Computed values

## hydroxylated ZrO2(-111) in the monoclinic phase, with 4.5 bridging OH/nm², reaction [C2H5O]* + MoCl5 → Cl* + [C2H5O]MoCl4 at a full inhibitor layer of ethanol (bound by EtOH + OH* → C2H5O* + H2O; 4.5 per nm²), less one molecule per cell,, surface cell area 1.33 nm²
r²SCAN+rVV10 results
remark: not checked against measurements
reaction energy to the fully separated products, referenced to the separated reactants: -0.86 eV

## dried a-SiO2 with strained, exposed Si sites and 1.4 free OH/nm², reaction O-H* + Mo(PhEt)2 → O-Mo(PhEt)(PhEt·H)* (Mo(PhEt)2 = bis(ethylbenzene)molybdenum), surface cell area 1.45 nm²
rev-vdW-DF2//r²SCAN+rVV10 results
remark: not checked against measurements; one patch of a glass that a learned potential made; the slab has a lower form
reaction energy with the products still adsorbed, referenced to the separated reactants: -0.44 eV

## bare Mo(110), reaction [C4H11O3Si]H* + MoCl5 → [C4H11O3Si]MoCl4* + HCl at a full inhibitor layer of butyltrihydroxysilane (bound by Si(nBu)(OH)3 → SiC4H11O3* + ½ H2; 5.2 per nm²), 1.54 nm² cell
rev-vdW-DF2//r²SCAN+rVV10 results
remark: not checked against measurements; an unconfirmed saddle; the reference layer relaxed to a lower form
TS energy relative to separated reactants: 0.30 eV

## bare Cu(111) versus β-Si3N4(0001) with 6.0 OH and 6.0 NH per nm², initial uptake of (cyclopentadienyl)trimethoxohafnium with no inhibitor, gas-phase precursor at a pressure of 10 Pa
transition-state theory on r²SCAN+rVV10 (no better than guessing on published processes) results
remark: this method missed its lab check on sticking probabilities; first steps on ideal surfaces, not a film's selectivity; the limits are for a further step that takes 1 s or no time; the slab has a lower form; this approach missed its lab check on selectivity
lower limit of log10(uptake rate on Cu(111) / uptake rate on hydroxylated Si3N4) at 250 °C: -2.4
lower limit of log10(uptake rate on Cu(111) / uptake rate on hydroxylated Si3N4) at 350 °C: -3.3

## clean tungsten (110) surface, reaction Hf(MeCp)2Me2 → C14H19Hf* + H* (by C-H scission; Hf(MeCp)2Me2 = dimethylbis(methylcyclopentadienyl)hafnium) at a full inhibitor layer of acetic acid (bound by AcOH → C2H3O2* + ½ H2; 7.4 per nm²), less one molecule per cell,, surface cell area 1.48 nm²
r²SCAN+rVV10 results
remark: not checked against measurements
TS energy relative to separated reactants: 2.21 eV
ΔE‡ shift of the TS level by the inhibitor (inhibited − uninhibited, best site on each): 4.80 eV

## H-terminated Si0.5Ge0.5(100)-(2×1) (one H per dimer atom), reaction Ru(dmbd)(CO)3 → Ru(dmbd)(CO)2* + CO (Ru(dmbd)(CO)3 = tricarbonyl(2,3-dimethylbutadiene)ruthenium), surface cell area 1.22 nm²
rev-vdW-DF2//r²SCAN+rVV10 results
remark: not checked against measurements; one random arrangement of the alloy
reaction energy with the products still adsorbed, referenced to the separated reactants: 0.35 eV
reaction energy to the fully separated products, referenced to the separated reactants: 0.48 eV
desorption energy E_des of the gas-phase product: 0.13 eV

## bare Ru(10-10), RuO4 adsorbed, 0.92 nm² cell
transition-state theory on r²SCAN+rVV10 results
remark: a bond of the adsorbed molecule is much longer than in the gas; r2SCAN+rVV10's magnetism here may be an artefact
Arrhenius activation energy of molecular desorption at 250 °C: 7.71 eV
log10 of the pre-exponential factor for molecular desorption in s⁻¹ at 250 °C: 17.9
lg(k_des/s⁻¹), molecular desorption, T = 150 °C: -74.0
lg(k_des/s⁻¹), molecular desorption, T = 250 °C: -56.4
lg(k_des/s⁻¹), molecular desorption, T = 350 °C: -44.5
lg(k_des/s⁻¹), molecular desorption, T = 450 °C: -35.9

## (0001) face of AlN with NH2 on three quarters of the surface aluminum atoms and NH3 on the remainder, after MoO2Br2 converts one N-H* site to N-MoO2Br* with loss of HBr, reaction MoO2Br* + H2 → MoHO2* + HBr, surface cell area 1.00 nm²
HSE06-D3(BJ)//r²SCAN+rVV10 results
remark: not checked against measurements; the adsorbed by-product has given its proton to another atom; the polar slab has an unscreened field; the precursor's own reaction is doubtful
reaction energy with the products still adsorbed, referenced to the separated reactants: 0.89 eV
desorption energy E_des of the gas-phase product: 0.56 eV

## clean copper (111) surface, tricarbonyl(1,3-cyclohexadiene)ruthenium adsorbed on a full inhibitor layer of acetic acid (bound by AcOH → C2H3O2* + ½ H2; 6.7 per nm²), less one molecule per cell,, surface cell area 1.48 nm²
optB88-vdW//r²SCAN+rVV10 results
remark: not checked against measurements
adsorption energy for molecular (undissociated) adsorption, negative if favorable: -0.79 eV

## clean cobalt (0001) surface, reaction C2H5O* + H2O → EtOH + OH* at a full inhibitor layer of ethanol (bound by EtOH → C2H5O* + ½ H2; 5.4 per nm²), at a gas pressure of 10 Pa, in a 1.47 nm² simulation cell
transition-state theory on r²SCAN+rVV10 results
remark: this method missed its lab check on layers' densities and losses; the top comes before the co-reactant splits
log10 of the rate constant of the reverse reaction in s⁻¹ at 250 °C: 10.8
log10 of the reactive sticking coefficient at 250 °C: -6.5

## bare TiN(100) slab, reaction LaCp3 → La(C5H5)2* + C5H5* (LaCp3 = tris(cyclopentadienyl)lanthanum) at a full inhibitor layer of aniline (bound by aniline → C6H6N* + ½ H2; 4.5 per nm²), at a gas pressure of 10 Pa, in a 1.78 nm² simulation cell
transition-state theory on r²SCAN+rVV10 results
remark: not checked against measurements; a surface atom is drawn up, over an unknown barrier; from a constrained structure, not a true saddle; its electronic state is in doubt; the final products' energy is unknown; with estimated vibrations
log10 of net reaction events per site per second at 150 °C, disregarding competing reactions: -85.6
log10 of net reaction events per site per second at 250 °C, disregarding competing reactions: -69.5
log10 of net reaction events per site per second at 350 °C, disregarding competing reactions: -58.5

## hydroxylated monoclinic HfO2(-111), with 2.3 terminal OH and 2.3 bridging OH per nm², Mo(CO)6 adsorbed, 1.31 nm² cell
transition-state theory on rev-vdW-DF2//r²SCAN+rVV10 results
remark: not checked against measurements
Arrhenius activation energy of molecular desorption at 250 °C: 0.53 eV
lg(k_des/s⁻¹), molecular desorption, T = 150 °C: 11.3
lg(k_des/s⁻¹), molecular desorption, T = 250 °C: 12.5

## disordered RuO2 layer on Ru(0001), with 3.8 OH per nm² (a model of ruthenium's native oxide), carrying the product of O-H* + MoOCl4 → O-MoOCl3* + HCl, reaction MoOCl3* + H2 → MoHCl3(OH)*, at a gas pressure of 10 Pa, in a 1.57 nm² simulation cell
transition-state theory on r²SCAN+rVV10 results
remark: not checked against measurements; one patch of a glass that a learned potential made; with estimated vibrations
base-10 logarithm of the Arrhenius A factor for reaction from the adsorbed precursor state in s⁻¹ at 250 °C: 10.9
decadic logarithm of the rate coefficient in s⁻¹ for reaction out of the adsorbed state at 250 °C: 0.0

## amorphous WO3 with 4.1 OH per nm² (a model of tungsten's native oxide), carrying the product of O-H* + Mo(NMe2)4 → O-Mo(NMe2)3* + HNMe2, reaction Mo(NMe2)3* + H2 → MoH(NMe2)2* + HNMe2, at a gas pressure of 10 Pa, in a 1.46 nm² simulation cell
transition-state theory on r²SCAN+rVV10 results
remark: not checked against measurements; one patch of a glass that a learned potential made; the precursor's own reaction is doubtful
k_B T² d ln k/dT for the reaction from the adsorbed state at 250 °C: 0.91 eV
base-10 logarithm of the Arrhenius A factor for reaction from the adsorbed precursor state in s⁻¹ at 250 °C: 9.9
decadic logarithm of the rate coefficient in s⁻¹ for reaction out of the adsorbed state at 250 °C: 1.1
log10 of the rate constant of the reverse reaction in s⁻¹ at 250 °C: 4.7
k_B T² d ln k_des/dT for the gaseous product at 250 °C: 0.97 eV
log10 of the product desorption prefactor in s⁻¹ (250 °C): 17.3

## OH-terminated amorphous Al2O3 (7.2 OH nm⁻²), H2 adsorbed on a full inhibitor layer of (dimethylamino)dimethyl(octyl)silane (bound by SiMe2(nOct)(NMe2) + H* → SiC10H23* + C2H7N; 2.7 per nm²), at a gas pressure of 10 Pa, in a 1.11 nm² simulation cell
transition-state theory on rev-vdW-DF2//r²SCAN+rVV10 results
remark: r2SCAN+rVV10 missed its lab check on layers' densities and losses; includes a surface proton's move; one patch of a glass that a learned potential made; the slab has a lower form
log10 of the equilibrium site occupancy (fraction of sites) by the intact molecule at 250 °C, neglecting reactions: -8.7

## dimerized Si(100)-(2×1) slab bearing one NH2 per dimer along one side of the row and one H per dimer along the other, HfCl4 adsorbed on a full inhibitor layer of butanethiol (bound by BuSH + NH2* → C4H9S* + NH3; 3.4 per nm²), at a gas pressure of 10 Pa, in a 1.18 nm² simulation cell
transition-state theory on rev-vdW-DF2//r²SCAN+rVV10 results
remark: not checked against measurements; with estimated vibrations
log10 of the equilibrium site occupancy (fraction of sites) by the intact molecule at 250 °C, neglecting reactions: -6.1

## clean platinum (111) surface, reaction [C4H7O]* + MoO2Cl2 → Cl* + [C4H7O]MoO2Cl* at a full inhibitor layer of butanal (bound by butanal → C4H7O* + ½ H2; 5.4 per nm²), less one molecule per cell,, at a gas pressure of 10 Pa, in a 1.67 nm² simulation cell
transition-state theory on rev-vdW-DF2//r²SCAN+rVV10 results
remark: not checked against measurements; from a constrained structure, not a true saddle; the product can fall back, so it assumes a further step that takes 1 s; the reference layer relaxed to a lower form; the top may be a constrained point on the way into the layer; with estimated vibrations
log10 of net reaction events per site per second at 250 °C, disregarding competing reactions: -16.5
log10 of net reaction events per site per second at 400 °C, disregarding competing reactions: -15.8
log10 of net reaction events per site per second at 550 °C, disregarding competing reactions: -15.4

## amorphous MoO3 with 4.1 OH per nm² (a model of molybdenum's native oxide), carrying the product of Ru(chd)(CO)3 → Ru(chd)(CO)2* + CO, H2 adsorbed, surface cell area 1.46 nm²
HSE06-D3(BJ)//r²SCAN+rVV10 results
remark: not checked against measurements; its electronic state is in doubt; one patch of a glass that a learned potential made; the precursor's own reaction is doubtful
adsorption energy for molecular (undissociated) adsorption, negative if favorable: -0.10 eV

## amorphous Ta2O5 with 4.7 OH per nm², reaction Ru(tmm)(CO)3 → Ru(tmm)(CO)2* + CO (Ru(tmm)(CO)3 = tricarbonyl(trimethylenemethane)ruthenium) at a full inhibitor layer of butylphosphonic acid (bound by BuPO3H2 + OH* → PC4H10O3* + H2O; 4.7 per nm²), less one molecule per cell,, 1.27 nm² cell
rev-vdW-DF2//r²SCAN+rVV10 results
remark: not checked against measurements; a surface atom is drawn up, over an unknown barrier; one patch of a glass that a learned potential made; the reference layer relaxed to a lower form; the slab has a lower form
reaction energy to the fully separated products, referenced to the separated reactants: 2.53 eV

## amorphous Si3N4 with surface densities of 4.3 NH2 and 4.3 NH per nm², reaction N-H* + Hf(NMe2)4 → N-Hf(NMe2)3* + HNMe2 (Hf(NMe2)4 = tetrakis(dimethylamido)hafnium) at a full inhibitor layer of 1,2-ethanedithiol (bound by ethanedithiol + NH2* → C2H5S2* + NH3; 3.4 per nm²), at a gas pressure of 10 Pa, in a 1.16 nm² simulation cell
transition-state theory on ωB97M-V//r²SCAN+rVV10 results
remark: not checked against measurements; an unconfirmed saddle; its edge-sharing tetrahedra may be unusually reactive; one patch of a glass that a learned potential made; the reference layer relaxed to a lower form; the separated products may be too high; the slab has a lower form; with estimated vibrations
log10 of net reaction events per site per second at 150 °C, disregarding competing reactions: -20.1
log10 of net reaction events per site per second at 250 °C, disregarding competing reactions: -17.5
log10 of net reaction events per site per second at 350 °C, disregarding competing reactions: -15.8

## bare NiSi(010), in the setting Pnma, whose b is the shortest axis, reaction [C4H9S]* + MoCl5 → Cl* + [C4H9S]MoCl4 at a full inhibitor layer of butanethiol (bound by BuSH → C4H9S* + H*; 4.4 per nm²), 1.13 nm² cell, gas at 10 Pa
transition-state theory on rev-vdW-DF2//r²SCAN+rVV10 results
remark: not checked against measurements; each molecule is taken to wait as the bound ion; from a constrained structure, not a true saddle; other bonds change too; the adsorbed precursor is ionized, so this holds only at about one per cell; the products lie above the transition state; the slab has a lower form; with estimated vibrations
log10 of net reaction events per site per second at 250 °C, disregarding competing reactions: -2.0
log10 of net reaction events per site per second at 400 °C, disregarding competing reactions: -1.7
log10 of net reaction events per site per second at 550 °C, disregarding competing reactions: -1.4

## model of the native oxide film on cobalt, wurtzite CoO(0001) with bridging OH at a surface density of 5.7 nm⁻², reaction O-H* + MoO2Cl2 → O-MoO2Cl* + HCl at a full inhibitor layer of butylphosphonic acid (bound by BuPO3H2 → PC4H10O3* + H*; 2.8 per nm²), surface cell area 1.40 nm²
r²SCAN+rVV10 results
remark: not checked against measurements; an unconfirmed saddle; its electronic state is in doubt
TS energy relative to separated reactants: -0.31 eV
activation energy from the adsorbed state: 0.83 eV
ΔE‡ shift of the TS level by the inhibitor (inhibited − uninhibited, best site on each): 1.33 eV

## H-terminated Ge(100)-(2×1), one H per surface dimer atom, reaction Ge-H* + Ru(tmm)(CO)3 → Ge-Ru(CO)3(tmm·H)* (Ru(tmm)(CO)3 = tricarbonyl(trimethylenemethane)ruthenium), at a gas pressure of 10 Pa, in a 1.28 nm² simulation cell
transition-state theory on r²SCAN+rVV10 results
remark: this method missed its lab check on sticking probabilities
k_B T² d ln k/dT for the reaction from the adsorbed state at 250 °C: 1.45 eV
base-10 logarithm of the Arrhenius A factor for reaction from the adsorbed precursor state in s⁻¹ at 250 °C: 13.8
decadic logarithm of the rate coefficient in s⁻¹ for reaction out of the adsorbed state at 250 °C: -0.2
log10 of the rate constant of the reverse reaction in s⁻¹ at 250 °C: -5.6
log10 of the reactive sticking coefficient at 250 °C: -14.0